First-principles data

r2SCAN gives AuGaZrO$_4$ (C2/c, no. 15) a density of 7.52 g/cm³ and a cohesive energy of 5.58 eV/atom. r2SCAN predicts that the (010) face of MnFe$_2$Pd (Immm, no. 71) has a surface energy of 1.91 J/m2.